DFT results

HSE03 run on 211 MAX phase Ta2AlC finished: electronic DOS in a window of about ±0.2 eV centered on the Fermi energy = 0.304 states/eV per atom
PBEsol run on Sc2Cu2S2TeSe (Cm, monoclinic) finished: mean atomic volume = 20.0 Å³/atom
PET-OMat-S (machine-learned potential) run on Ta3VN2 (P3m1, trigonal) finished: K0 = 247 GPa
r2SCAN run on MgAu2Sn (Fm-3m, cubic) finished: electronic DOS in a window of about ±0.2 eV centered on the Fermi energy = 0.261 states/eV per atom, ⟨vF⟩ = 11.79 10⁵ m/s, directionally averaged bare plasma frequency = 6.833 eV, (ρλ)_avg over directions = 12.15 10⁻¹⁶ Ω m²
DD-RSH-CAM run on Zn4S2SeTe (Pm), +0.8% uniaxial strain along [100] finished: calculated direct gap Eg,dir = 2.361 eV
PBEsol run on V5NbC2N4 (Amm2), on the lattice of Ta5NbC2N4 finished: electron-phonon coupling constant λ = 0.476, conduction-electron mean free path at 300 K = 3.595 nm
HSE06 run on PdCu2Al (F-43m, cubic) finished: frequency of the lowest Γ-point optical mode (negative values denote imaginary frequencies) = 141.9 cm-1
r2SCAN run on NaSr2AcTeSe3 (Pm, monoclinic) finished: mean atomic volume = 32.2 Å³/atom
HSE06 run on Mg2BN2Br (C2/c, monoclinic), P = 4 GPa finished: calculated direct gap Eg,dir = 5.274 eV
PET-MAD-S 1.6 (machine-learned potential) run on Fr3Cs3H2Cl4 (C2/m, monoclinic) finished: Voigt–Reuss–Hill shear modulus = 5.22 GPa, Young's modulus (Voigt–Reuss–Hill average) = 13.41 GPa, Poisson's ratio νH in the Hill approximation = 0.284, vL (polycrystal) = 2.041 km s⁻¹, aggregate shear-wave velocity VS = 1.121 km s⁻¹, Debye temperature from elastic wave velocities = 108.5 K
HSE06 run on Sr2InO3Cl (P4/nmm) finished: calculated electronic band gap = 3.64 eV
AM05 run on CuAg (Pmmn, orthorhombic) finished: formation energy = 0.12 eV/atom
MS-B86bl run on Si4C3Ge (Pmm2, orthorhombic), (001)-plane biaxial strain: +2% finished: electronic DOS in a window of about ±0.2 eV centered on the Fermi energy = 0.095 states/eV per atom, direction-averaged in-plane stress σip (positive for tension) = 5.919 GPa
PBEsol run on CoNi2Ga (P4/mmm) finished: frequency of the lowest Γ-point optical mode (negative values denote imaginary frequencies) = 163.9 cm-1
OFR2 run on H2Sb2ZrO6 (P-3m1, trigonal) finished: orientationally averaged effective hole mass (harmonic average) = 2.651 m_0
r2SCAN+D3(BJ) run on cubic nitrogen dioxide (Im-3, cubic) finished: mass per unit volume = 2.011 g/cc [observed: density 1.979 g/cm³ (solid, 78 K)]